According to r²SCAN, Ir2Se3 (R-3c) has an electron mass m* in the basal (ab) plane of 0.87 m_0 and an effective electron mass in the c direction of 1.1 m_0.
According to r2SCAN+rVV10, Rb3LaDy2Te6 (C2/m) has a m_e* along b of 0.47 m_0, an electron effective mass along a direction 2° from [100] of 0.48 m_0 and an electron effective mass at 2° from the normal to the ab plane of 0.71 m_0.
At the r²SCAN level, Ca6VN5 (P6_3/mcm) shows an electron mass m* in the basal (ab) plane of 15 m_0 and an effective electron mass in the c direction of 0.35 m_0.
At the r²SCAN level, PmTm3S6 (P21/m) shows a m_e* along b of 0.40 m_0, an electron effective mass at 14° from the normal to the ab plane of 0.90 m_0 and an electron effective mass along a direction 14° from [100] of 1.5 m_0.
According to r²SCAN, Ge3Si (P-4m2) has an electron mass m* in the basal (ab) plane of 0.13 m_0 and an effective electron mass in the c direction of 0.13 m_0.
At the r2SCAN+rVV10 level, Cs2KSnBr6 (I4/m) shows an electron mass m* in the basal (ab) plane of 3.5 m_0 and an effective electron mass in the c direction of 4.6 m_0.
At the r2SCAN+rVV10 level, KBiHgBr6 (P312) shows an electron mass m* in the basal (ab) plane of 0.76 m_0 and an effective electron mass in the c direction of 0.64 m_0.
According to r²SCAN, matteuccite (NaHSO4·H2O) has an electron effective mass along an axis tilted 2 degrees from [10−1] of 0.53 m_0 and an effective mass of electrons in the plane perpendicular to that direction of 0.56 m_0.